Q: What does MS-B86bl give for a MnAgAl2(110) slab (P4/mmm) (5.9 Å film)?
A: The magnetic moment per atom is 0.79 Bohr magnetons per atom.